DFT results

Compound  Symmetry  Theory  Result
LaTiO$_{3}$  R-3c, rhombohedral  r2SCAN+U  absolute value of eQV_zz/h at the titanium nucleus 35.9 MHz; highest ν$_{NQR}$(Ti) 7.70 MHz; electric field gradient V$_{zz}$ at O 1.24 ×10²¹ V/m²; asymmetry parameter of the electric field gradient at O 0.12; absolute value of eQV_zz/h at the oxygen nucleus 0.770 MHz; highest ν$_{NQR}$(O) 0.230 MHz
CuRu2O6  P42/mnm  r2SCAN+U  3d orbital population per Cu atom (occupied states) 9.2; Cu 3d-band center vs. E$_{F}$ (occupied states) -3.87 eV; 4d orbital population per Ru atom (occupied states) 5.7; Ru 4d-band center vs. E$_{F}$ (occupied states) -4.15 eV; 2p orbital population per O atom (occupied states) 4.8; O 2p-band center vs. E$_{F}$ (occupied states) -4.21 eV
LiMnF$_{4}$·H$_{2}$O  Pnma, orthorhombic  HSE06 hybrid DFT  calculated smallest direct band-gap energy E$_{g}$,dir 3.74 eV
LiNpSn2Br8  P2/m  r2SCAN+rVV10  magnetization M 0.33 μ_B/atom